Crystal & Symmetry & System & Theory & Remark & Result \\
\hline
ordered Cd$_{0.25}$Hg$_{0.75}$S$_{0.5}$Te$_{0.5}$ & Amm2 & neutral vacancy on the Hg sublattice (site 2 of 2), 32-atom simulation cell, with respect to the elemental phases & r²SCAN & - & formation energy 1.38 eV \\
PtLaGe$_{2}$(001) surface & Cmcm & 6.6 Å thick layer & PBEsol & - & calculated E$_{g}$ 0.00 eV \\
Te$_{3}$As$_{4}$ & R-3m & - & r2SCAN+D3(BJ) & - & cell parameter a 3.979 Å; lattice constant c 39.23 Å \\
Bi4As2S3 & P-3m1 & Se substituting for S (3-fold site), 1 in 12 & r2SCAN+D3(BJ) & - & cell parameter a 4.108 Å; lattice constant c 16.27 Å; average of the 3 shortest interatomic distances from the doping site 2.844 Å; atomic volume change ΔΩ/Ω$_{0}$ 0.567 % \\
AlGa$_{5}$Mg$_{6}$(001) surface & Immm & 6.4 Å thick layer & HSE06 & - & calculated E$_{g}$ 0.00 eV \\
Cs2SnCl6 & P-3m1 & neutral Sn interstitial, 27-atom cell, from the pure elements & r²SCAN & - & formation energy 0.36 eV \\
Ru2Rh3Pt4 & C2/m & (100) surface, 21.8 Å film & HSEsol & - & work function 5.12 eV \\
ordered CdSi$_{0.5}$Ge$_{0.5}$P$_{0.5}$As$_{1.5}$ & P1 & - & r²SCAN & - & average volume per atom 23.9 Å3/atom \\
GeS$_{2}$ (germanium(IV) sulfide) & P4$_{2}$/nmc & Zn-for-Ge substitution, substituted fraction x = 1/8 & r2SCAN+D3(BJ) & - & cell parameter a 3.455 Å; lattice constant c 11.07 Å; average of the 4 shortest interatomic distances from the doping site 2.287 Å; atomic volume change ΔΩ/Ω$_{0}$ -0.678 % \\
Cd3HgZn2Te6 & P3m1 & As substituting for Te (site 6 of 6), 4.17% As & HSE06 & - & calculated HOMO-LUMO gap 0.000 eV \\
CrIrGa2 & Fm-3m & - & MS-B86bl & doubtful: it includes the strain energy of another functional's geometry & E$_{form}$ -0.32 eV atom⁻¹ \\
Sn$_{2}$OF$_{2}$ & C2/m & - & r2SCAN+rVV10 & - & calculated largest E$_{g}$ near the Fermi energy 2.638 eV; calculated HOMO-LUMO gap 2.638 eV \\
Nb$_{2}$PtS$_{4}$Se$_{2}$ & C2/m & - & LDA & doubtful: it includes the strain energy of another functional's geometry & E$_{form}$ -0.89 eV atom⁻¹ \\
Cu$_{2}$NiCo$_{2}$ & R-3m & - & PET-OMat-S (machine-learned potential) & - & Voigt–Reuss–Hill shear modulus 72.71 GPa; Young's modulus (Voigt–Reuss–Hill average) 191.6 GPa; single-crystal elastic constant C11 308.6 GPa; single-crystal elastic constant C12 131.0 GPa; single-crystal elastic constant C13 95.33 GPa; single-crystal elastic constant C33 314.0 GPa \\
Cu$_{6}$Co$_{3}$TiZr$_{2}$ & Fmmm & - & PBEsol & - & average volume per atom 12.7 Å3/atom \\
CuHfSc & - & (100)-cut slab, roughly 8 Å in thickness, outermost Cu sites occupied by Au & r²SCAN & - & magnetic moment per atom 0.11 μ_B/atom \\
ordered Rb$_{2}$K$_{0.5}$Na$_{0.5}$Sb & P-6m2 & Sn-for-Sb substitution (next to 3 K and 8 Rb), substituted fraction x = 1/8 & r²SCAN & doubtful: the moment doesn't fit the electron count, so bands are partly filled on this k-mesh & cell spin magnetic moment 1.201 μB; largest local magnetic moment (spin contribution) 0.334 μB \\
SnCdNa$_{2}$Br$_{6}$ & R3 & neutral vacancy on the Br sublattice (site 2 of 2), 30-atom simulation cell, with respect to the elemental phases & SevenNet-l3i5+D3(BJ) (machine-learned potential) & - & formation energy 2.09 eV \\
K$_{2}$B$_{2}$S$_{7}$ & P-1 & neutral vacancy on the K sublattice, 44-atom simulation cell, with respect to the elemental phases & MS1 & doubtful: it includes the strain energy of another functional's geometry & formation energy 3.79 eV \\
trigonal barium disilicide & P-3m1 & neutral K at an interstitial site, 54-atom host supercell, Si-rich regime & r²SCAN & doubtful: the cells may differ in a second way, such as a distortion that only some of them made, so their differences needn't come from the stated change & formation energy 3.24 eV \\
InGa3Te2Se2 & Cm & - & SevenNet-l3i5+D3(BJ) (machine-learned potential) & - & Voigt–Reuss–Hill shear modulus 9.80 GPa; Young's modulus (Voigt–Reuss–Hill average) 26.13 GPa; Poisson's ratio (Hill) 0.334 \\
BiAg$_{2}$Ca$_{2}$Sb & Pmc2$_{1}$ & - & SevenNet-l3i5 (machine-learned potential) & - & E$_{form}$ -0.62 eV atom⁻¹ \\
LaSc3H4I8 & Imm2 & - & LDA & - & calculated E$_{g}$ 1.94 eV \\
ordered In$_{0.25}$Ga$_{0.75}$Sb & Pmm2 & neutral Ga-on-Sb antisite (next to 4 Ga), 32-atom simulation cell, with respect to the elemental phases & HSE06 & doubtful: it includes the strain energy of another functional's geometry & formation energy 1.80 eV \\